1. CH₂C(O)CHC(CH)O* + O* -> CH₂C(O)CHC(C)O* + OH* on Mo (321): RPBE//rev-vdW-DF2 energy barrier measured from the isolated adsorbed reactants 1.17 eV
2. reaction ScCl3* + H* → ScCl2* + HCl* on Al/Sc-terminated Al3Sc(111) precovered with 10.3 H per nm², 1.16 nm² surface supercell: rev-vdW-DF2 (remark: this method missed its lab check on clean surfaces' barriers; the barrier may be far too high, as the path may not begin at the reactant's lowest pose; the layer rearranges into a higher form than its reference, and a lower one may exist; the saddle is mainly another motion than the bond's breaking) energy barrier measured from the isolated adsorbed reactants 2.52 eV
3. cyclo[C(CH₂CH₂)CHCHCHCHCH](ads) + O(ads) → cyclo[C(CHCH₂)CHCHCHCHCH](ads) + OH(ads) on Ru(101̄5): r2SCAN+rVV10//rev-vdW-DF2 (remark: the same calculation in rev-vdW-DF2 missed its lab check; a lower path, on which other bonds change too, may exist) energy barrier measured from the isolated adsorbed reactants 1.55 eV
4. reaction Ta((CH3)3CNH)(NH)* + H* → Ta(NH)* + (CH3)3CNH2* on N-terminated ε-TaN(10-11): optB88-vdW//rev-vdW-DF2 (remark: the same calculation in rev-vdW-DF2 missed its lab check; the saddle is only one stage's, and another may be higher; DFT didn't follow the whole path) energy barrier measured from the isolated adsorbed reactants 2.92 eV
5. reaction of adsorbed Ti(CH₃)Cl₃ with adsorbed AlI₂ to give adsorbed Ti(CH₃)Cl₂ and adsorbed AlClI₂ on Al-terminated γ-TiAl(110): optB88-vdW//rev-vdW-DF2 (remark: the same calculation in rev-vdW-DF2 missed its lab check) energy barrier measured from the isolated adsorbed reactants 0.43 eV
6. reaction of adsorbed WOCl₄ with adsorbed H to form adsorbed WOCl₃ and adsorbed HCl on the Si-terminated (112) surface of WSi₂ in the tetragonal structure: optB88-vdW//rev-vdW-DF2 (remark: the same calculation in rev-vdW-DF2 missed its lab check; the saddle is only one stage's, and another may be higher; a lower path, on which other bonds change too, may exist; the barrier may be far too high, as the path may not begin at the reactant's lowest pose; DFT didn't follow the whole path) energy barrier measured from the isolated adsorbed reactants 2.01 eV
7. the reaction NH2* + O* → NH* + OH* on Al-terminated Al3Ti(110): optB88-vdW//rev-vdW-DF2 (remark: the same calculation in rev-vdW-DF2 missed its lab check) energy barrier measured from the isolated adsorbed reactants 0.88 eV
8. RhCl(CO)₂* + H* → Rh(CO)₂* + HCl* on Rh(111) predosed to 6.0 H per nm², 1.01 nm² surface supercell: optB88-vdW//rev-vdW-DF2 (remark: the same calculation in rev-vdW-DF2 missed its lab check on clean surfaces' barriers; only an estimate, as no saddle converged) energy barrier measured from the isolated adsorbed reactants 1.53 eV
9. CH₂* + O* -> CH* + OH* on Ir (211): RPBE//rev-vdW-DF2 energy barrier measured from the isolated adsorbed reactants 1.91 eV
10. *Al(CH₃CH(CH₂)CH₃)3Cl + *Rh(PF₃)₂ → *Al(CH₃CH(CH₂)CH₃)2Cl + *Rh(CH₃CH(CH₂)CH₃)(PF₃)₂ over RhAl(110) (Al/Rh-terminated): r2SCAN+rVV10//rev-vdW-DF2 (remark: the same calculation in rev-vdW-DF2 missed its lab check) energy barrier measured from the isolated adsorbed reactants 1.18 eV
11. the reaction MoOCl4* + Si* → MoOCl3* + SiCl* on Mo/Si-terminated tetragonal MoSi2(110): r2SCAN+rVV10//rev-vdW-DF2 (remark: the same calculation in rev-vdW-DF2 missed its lab check; the barrier may be too low, as DFT didn't follow the whole path) energy barrier measured from the isolated adsorbed reactants 0.88 eV
12. the reaction Si3H8* + I* → SiH3SiH2SiH2* + HI* on Si-terminated Mo3Si(110): optB88-vdW//rev-vdW-DF2 (remark: the same calculation in rev-vdW-DF2 missed its lab check) energy barrier measured from the isolated adsorbed reactants 1.22 eV
13. surface reaction Al(CH₃)₂Cl(ads) + TaI₅(ads) → Al(CH₃)₂ClI(ads) + TaI₄(ads) on Al-terminated Al₃Ta(110): r2SCAN+rVV10//rev-vdW-DF2 (remark: the same calculation in rev-vdW-DF2 missed its lab check; close to its periodic image, so may depend on the cell's size; further bonds break past the saddle) energy barrier measured from the isolated adsorbed reactants 0.86 eV
14. reaction dmap* + CH3OH* → Hdmap* + CH3O* on Ni(111), Hdmap: 1-dimethylamino-2-propanol, dmap: 1-dimethylamino-2-propoxide: r2SCAN+rVV10//rev-vdW-DF2 (remark: the same calculation in rev-vdW-DF2 missed its lab check) energy barrier measured from the isolated adsorbed reactants 0.57 eV
15. the reaction WH2Cp2* + O* → WH2(cyclo[CCHCHCHCH])(Cp)* + OH* on W(110): rev-vdW-DF2 (remark: this method missed its lab check; the barrier may be far too high, as the path may not begin at the reactant's lowest pose) energy barrier measured from the isolated adsorbed reactants 1.90 eV
16. the reaction IrCl* + H* → Ir* + HCl* on Si-terminated IrSi(011) (axes b < a < c): rev-vdW-DF2 (remark: this method missed its lab check; only an estimate, as no saddle converged) energy barrier measured from the isolated adsorbed reactants 1.65 eV